With r²SCAN+D4, we obtain for monoclinic YBiTe3 (#11) (element: Te) an energy of a vacancy of Te in a face of 2.17 eV.
With r²SCAN+D4, we obtain for hexagonal GST-147 (#164) (element: Te, face: (0 0 1)) an energy of a vacancy of Te in a face of 1.40 eV.